ωB97M-V//r2SCAN+rVV10 predicts that Ta(NtBu)(NEt2)3 adsorbed on Si(100)-(2×1), with one OH and one H on each dimer, and every OH on the same side of the row (coverage 0.42 per nm², reacted: TaC16H40N4 (with H from the surface, on O)) (remark: not checked against measurements; other products may be lower) has a reaction energy for chemisorption from the gas, with reaction at the surface (negative = exothermic) of -2.19 eV. HSE06-D3//r2SCAN+rVV10 gives N,N'-dimethyl-2,4-pentanediimine (enamine) adsorbed on α-cristobalite SiO2(101) with 4.9 single silanols per nm² (coverage 0.61 per nm², reacted: C7H15N2 (with H from the surface, unbound)) (remark: the same calculation in r2SCAN+rVV10 missed its lab check; other products may be lower) a reaction energy for chemisorption from the gas, with reaction at the surface (negative = exothermic) of -1.24 eV. RPBE-D3//r2SCAN+rVV10 predicts that H2O on aminated monoclinic-phase HfO2(001), 3.8 μ₂-NH2 and 3.8 μ₂-OH per nm² (coverage 0.95 per nm², reacted: split into OH (on Hf) and H (on N), 1 O-H bond opened) (remark: not checked against measurements; the surface is metastable, as it has a lower form; other products may be lower) has a reaction energy for chemisorption from the gas, with reaction at the surface (negative = exothermic) of -1.28 eV. rev-vdW-DF2 predicts that HCOOH adsorbed on Mo(110), with half a layer of O in threefold hollows (2×1) (coverage 0.89 per nm², reacted: split into CHO2 (on Mo) and H (on O), 1 O-H bond opened) (remark: not checked against measurements; other products may be lower) has a reaction energy for chemisorption from the gas, with reaction at the surface (negative = exothermic) of -1.36 eV. ωB97M-V//r2SCAN+rVV10 gives AlMe3 adsorbed on hydroxylated α-Al2O3(1-102), with 4.1 terminal OH and 4.1 bridging OH per nm² (coverage 0.82 per nm², reacted: split into AlC2H6 (on Al and O) and CH3 (on Al), 1 Al-C bond opened) (remark: not checked against measurements; counts from the monomer, though the vapour can be largely dimers; other products may be lower) a reaction energy for chemisorption from the gas, with reaction at the surface (negative = exothermic) of -2.52 eV.